Computed values

formula	symmetry	system	theory	average distance from each atom to its closest neighbor [Å]	average nearest-neighbor distance at the 12-coordinate Au site [Å]
Ca₂Au₃P	No. 166	constrained to the Ca₂Rh₃P lattice	DFT-PBEsol	2.591	2.823